Simulation summary

With r2SCAN, we obtain for tetragonal V-Cr compound V₃Cr₅ (P4/mmm) (+2% biaxial strain parallel to (110)) a strain normal to the (110) plane of -2.059 %.